- WRuCu2O6 (#1): DFT (r2SCAN) (remark: the magnetic order is undecided) total magnetic moment per atom 0.01 Bohr magnetons per atom
- ZrZn2GeN4 (#164): DFT (r2SCAN) heat of formation -0.43 eV atom⁻¹
- ZrC2O6 (#60): r²SCAN+rVV10 crystallographic density Dx 2.77 g cm⁻³, energy above the lowest-energy combination of other phases 37 meV atom⁻¹, atomisation energy per atom 6.43 eV atom⁻¹
- GaMnIr2 (#166): DFT (r2SCAN) heat of formation -0.32 eV atom⁻¹
- ZrN (#194): the RPA on two polymorphs (on r²SCAN's orbitals) random-phase approximation (RPA) energy referenced to the alternative crystal structure -14 meV atom⁻¹
- YFe4Al8 (I4/mmm), j: 0.6, double counting: fixed, bands: r2scan, kelvin: 600: r²SCAN+DMFT at 600 K with J = 0.6 eV and a fixed double counting DMFT magnetic-ion character of the band-edge states (lesser of the two edge values, 0 if there is no gap or a broad band defines it) 0.00 %
- Zn4Pd3Co2 (#129): DFT (r2SCAN) heat of formation -0.38 eV atom⁻¹
- SnHgK2Te4 (#121): r²SCAN+rVV10 total magnetic moment per atom 0.00 Bohr magnetons per atom